| compound | symmetry | functional | calculated VBM–CBM gap [eV] |
|---|---|---|---|
| C14H15ClN2OPd | P-1 | DFT-HSE06 | 3.58 |